Within OFR2, Hᵢ⁰ in PtAgBi₂O₆ (R3) (30-atom supercell, elemental reference states) (remark: doubtful: it includes the strain energy of another functional's geometry) is found to have a ΔEf of -0.89 eV.
A neutral Se vacancy in FeSeS (P213) (24-atom cell, from the pure elements) was studied in rMS-RPBEl (remark: doubtful: it includes the strain energy of another functional's geometry), where its ΔEf equals 3.60 eV.